crystal & system & functional & remark & result \\
\hline
H-terminated Si(100)-(2×1) (one H per dimer atom) & etch step (*Si)2(*SiH)Si• + FNO(g) → (*Si)2(*SiH)SiF + NO(g) (the dangling bond taking F from FNO), 1.18 nm² cell & r2SCAN+rVV10 & its k-points omit Γ, so the gap may be too wide & energy of the highest occupied state of the initial slab, referenced to vacuum -5.11 eV; lowest unoccupied orbital energy of the initial slab on the absolute vacuum scale -3.98 eV \\
α-cristobalite SiO$_{2}$(101) surface with 4.9 single silanol groups/nm² & reaction O-SiCl3* + N2H4 → O-SiCl2(NHNH2)* + HCl (co-reactant's ligand exchange; following O-H* + SiCl4 → O-SiCl3* + HCl; the grafted Si is bonded to one O of the surface), 1.63 nm² cell & r2SCAN+rVV10 & - & energy of the slab's highest occupied state with respect to vacuum prior to reaction -8.24 eV; position of the initial slab's lowest empty electronic state relative to E$_{vac}$ -1.61 eV; vacuum-aligned highest occupied eigenvalue of the slab in the final state without any gas-phase product -6.78 eV; lowest unoccupied energy level of the product slab with respect to vacuum, without any gaseous by-product -1.37 eV \\
β-Si3N4(0001) with 6.0 NH2 and 6.0 NH per nm² & reaction N-H* + N-Si(NH2)3* → (N)2Si(NH2)2* + NH3 (condensation; following N-H* + SiCl4 → N-SiCl3* + HCl and then N-SiCl3* + NH3 → N-SiCl2(NH2)* + HCl and then N-SiCl2(NH2)* + NH3 → N-SiCl(NH2)2* + HCl and then N-SiCl(NH2)2* + NH3 → N-Si(NH2)3* + HCl; the grafted Si is bonded to one NH of the surface), 1.50 nm² cell & r2SCAN+rVV10 & - & vacuum-aligned highest occupied eigenvalue of the slab in the final state without any gas-phase product -4.38 eV; lowest unoccupied energy level of the product slab with respect to vacuum, without any gaseous by-product -0.66 eV; net change over the step in the simulation cell's out-of-plane dipole (positive outwards, initial surface to final surface, any gas-phase product removed) -0.05 e Å \\
Ge(110), with one H on each top Ge atom & etch step (*Ge)(*GeH)GeF2 + HF(g) + HF(g) → (*Ge)GeF3 + *GeH2 + HF(g) (HF breaking the Ge-Ge chain bond, with a second HF as the proton's relay; once the site has reacted with 1 HF), 1.36 nm² cell & r2SCAN+rVV10 & its k-points omit Γ, so the gap may be too wide & energy of the highest occupied state of the initial slab, referenced to vacuum -5.24 eV; lowest unoccupied orbital energy of the initial slab on the absolute vacuum scale -3.19 eV; vacuum-aligned highest occupied level of the product slab, free of gaseous products -5.50 eV \\
F-terminated Si$_{0.5}$Ge$_{0.5}$(100)-(2×1) with one F per dimer atom & etch step (*Ge)(*Si)(*SiF)GeF + H(g) → (*Si)(*SiF)GeHF + *Ge• (H• breaking the Ge-Ge back bond), at a site with one Ge that starts bonded to F at 1.75, Si at 2.40, Si at 2.47 and Ge at 2.43 Å, whose 2.43 Å bond breaks, 1.22 nm² cell & r2SCAN+rVV10 & its k-points omit Γ, so the gap may be too wide; one random arrangement of the alloy & energy of the highest occupied state of the initial slab, referenced to vacuum -7.05 eV; lowest unoccupied orbital energy of the initial slab on the absolute vacuum scale -5.64 eV \\